Computed values

Co (space group P63/mmc), Nb on Co's site at the prismatic ⟨a⟩ edge dislocation, Burgers vector 1/3⟨11-20⟩, line along [0001], glide plane (1-100), one defect per 8.2 Å of line / RPBE (remark: the same calculation in r2SCAN missed its lab check in other metals) / defect–dislocation binding energy, positive for attraction: 1.03 eV
Si (space group Fd-3m), Mg on an interstitial site at the Shockley partial with a 90° angle between Burgers vector and dislocation line, Burgers vector 1/6⟨112⟩, line along ⟨110⟩, glide plane (111), core structure: glide set, with the single-period reconstruction, one defect per 15.4 Å of line / HSE06 on r²SCAN geometries (remark: the same calculation in r2SCAN missed its lab check; the clean core has a lower form, which was corrected for) / dislocation binding energy for a Fermi level 0.1 eV above the valence band maximum, positive if attractive: 0.70 eV / dislocation binding energy for a Fermi level 0.98 eV above the valence band maximum, positive if attractive: 1.18 eV
Ta (space group Im-3m), substitutional P on the Ta site at the 1/2⟨111⟩ 71° mixed dislocation, 1/2⟨111⟩(110) slip system, dislocation line along ⟨111⟩, one defect every 8.5 Å along the dislocation / r²SCAN on PBEsol geometries (remark: this method missed its lab check) / defect–dislocation binding energy, positive for attraction: 1.70 eV
GaP (space group F-43m), Si dopant on the P sublattice at the Ga-core Lomer dislocation (pure edge), Burgers vector 1/2⟨110⟩, line along ⟨110⟩, glide plane (001), core structure: 5/7 ring, one defect per 15.4 Å of line / r2SCAN meta-GGA (remark: this method missed its lab check in Si; includes the potential of a charged line, which depends on the cell; the crystal between the cell's cores is strongly sheared) / dislocation binding energy for a Fermi level 0.34 eV above the valence band maximum, positive if attractive: 0.66 eV / dislocation binding energy for a Fermi level 1.14 eV above the valence band maximum, positive if attractive: 0.52 eV